Calculated properties

the Ru(cymene)(chd)/purge/O3/purge sequence for thermal ALD of Ru on Ru(0001) (doses: 10 Pa for 2 s then 100 Pa for 10 s, with 5 s purges, chd: 1,3-cyclohexadiene, cymene: p-cymene) was studied in a mean-field microkinetic model on optB88-vdW//rev-vdW-DF2 (worse than guessing on published processes) (remark: this model missed its lab check; the model has no sink for the precursor's carbon, so any that stays limits growth; no sign that the precursor is stable), where its atomic layer deposition window, upper temperature (scanned 50–400 °C) equals 400 °C.

thermal ALD of Rh on Rh(111) using Rh(Me-amd)(CO)2 and O2 (doses: 10 Pa for 2 s then 100 Pa for 10 s, with 5 s purges, Me-amd: N,N'-dimethylacetamidinate) was studied in a mean-field microkinetic model on r²SCAN+rVV10//rev-vdW-DF2 (worse than guessing on published processes) (remark: this model missed its lab check; the model has no sink for the precursor's carbon, so any that stays limits growth; no sign that the precursor is stable; the slab's lower magnetic state isn't used), where its atomic layer deposition window, upper temperature (scanned 50–400 °C) equals 300 °C.

Ir thermal ALD (CpIr(C2H4)2/purge/H2O/purge) on Ir(211) (doses: 10 Pa for 2 s then 100 Pa for 10 s, with 5 s purges) was studied in a mean-field microkinetic model on r²SCAN+rVV10//rev-vdW-DF2 (worse than guessing on published processes) (remark: this model missed its lab check; every site acts as a step edge in the model; the precursor already loosens a ligand as it lands; the model has no sink for the precursor's carbon, so any that stays limits growth; no sign that the precursor is stable), where its atomic layer deposition window, upper temperature (scanned 50–400 °C) equals 400 °C.